DFT (PBE) gives the (100) surface plane of TaScO4 [Cmmm, orthorhombic] (10.1 Å film) a γ_surf of 2.0 J/m².

Experimentally, Au (fcc, Fm-3m) has a mean surface energy of 1.4 J/m² (solid surface tension). DFT (PBE) gives the (311) surface of Au [Fm-3m] (8.6 Å film) (remark: doubtful: it includes the strain energy of another functional's geometry) a γ_surf of 0.9 J/m².

Measurements on the (110) surface of GaP (F-43m) find a surface energy of 1.5 J/m² (single crystal, (110) face, indentation bend fracture). MS2 gives the (110) surface of zinc-blende GaP [F-43m] (5.8 Å film) (remark: doubtful: it includes the strain energy of another functional's geometry) a γ_surf of 0.9 J/m².

MACE-MPA-0 (machine-learned potential) predicts that the (110) surface plane of TiHfO4 [I4_1md, tetragonal] (4.7 Å film) has a γ_surf of 0.8 J/m².

r2SCAN meta-GGA predicts that the (001) surface plane of rutile-type MoO2 (4.0 Å film) has a γ_surf of 1.7 J/m².

r²SCAN+rVV10 predicts that the (100) surface plane of anti-Ruddlesden–Popper Ca4As2O (4.5 Å film) has a γ_surf of 0.9 J/m².

Experimentally, TiO2 (rutile, P42/mnm) has a mean surface energy of 2.2 J/m² (anhydrous surface). DFT (PBEsol) gives the (100) surface of TiO2(B) [C2/m] (17.6 Å film) (remark: doubtful: it includes the strain energy of another functional's geometry) a γ_surf of 0.8 J/m².

r2SCAN meta-GGA gives the (10-10) surface plane of TiHfC2 [R-3m, rhombohedral] (3.7 Å film) (remark: doubtful: it includes the strain energy of another functional's geometry) a γ_surf of 3.0 J/m².

DFT (PBE) gives the (100) surface plane of In5P4As [Imm2, orthorhombic] (8.5 Å film) a γ_surf of 0.6 J/m².

r2SCAN meta-GGA predicts that the (110) surface plane of TaTiGe2Si2 [F222, orthorhombic] (8.5 Å film) has a γ_surf of 2.2 J/m².

RPBE predicts that the (010) surface plane of ZnCd2Te3 [Imm2, orthorhombic] (6.7 Å film) has a γ_surf of 0.2 J/m².

DFT (PBE) gives the (010) surface of Na2S [Pnma] (8.6 Å film) a γ_surf of 0.4 J/m².

DFT (PBE) predicts that the (010) surface of Ba2Si3Ge [Imm2] (7.1 Å film) (remark: doubtful: it includes the strain energy of another functional's geometry) has a γ_surf of 0.7 J/m².

PET-MAD-S 1.6 (machine-learned potential) gives the (10-10) surface plane of VSc2N3 [P-3m1, trigonal] (5.3 Å film) a γ_surf of 2.6 J/m².

In experiments on Si (Fd-3m), the surface energy is 1.81 J/m² (single crystal, (110) face, double cantilever beam). PET-OMat-S (machine-learned potential) predicts that the (110) surface plane of beta-tin Si [I4_1/amd, tetragonal] (6.8 Å film) has a γ_surf of 1.1 J/m².

PET-OMAD-S (machine-learned potential) gives the (110) surface plane of fcc Rh (5.3 Å film) a γ_surf of 2.7 J/m².

PET-OMat-S (machine-learned potential) predicts that the (010) surface plane of AlTi [C2/m, monoclinic] (10.2 Å film) has a γ_surf of 1.8 J/m².

As measured, Bi (phase not stated) has a mean surface energy of 0.501 J/m² (509 to 518 K). r²SCAN+D3(BJ)-ATM gives the (11-20) surface of rhombohedral Bi [R-3m] (13.8 Å film) a γ_surf of 0.6 J/m².

PET-OMAD-S (machine-learned potential) predicts that the (110) surface of HfZr2N3 [I4/mmm] (6.9 Å film) has a γ_surf of 1.4 J/m².

MACE-MPA-0 (machine-learned potential) predicts that the (010) surface plane of WGeSi [Fmm2, orthorhombic] (14.0 Å film) has a γ_surf of 1.5 J/m².

DFT (PBE) gives the (100) surface plane of MoGeSi [I4mm, tetragonal] (9.8 Å film) a γ_surf of 2.2 J/m².

DFT (PBE) predicts that the (110) surface plane of Al6Co [Immm, orthorhombic] (11.3 Å film) has a γ_surf of 0.9 J/m².

DFT (PBEsol) gives the (010) surface of PtCu5 [Cmmm] (16.1 Å film) a γ_surf of 1.9 J/m².

PET-MAD-S 1.6 (machine-learned potential) predicts that the (100) surface plane of AlGa4P5 [I-4m2, tetragonal] (3.9 Å film) has a γ_surf of 0.7 J/m².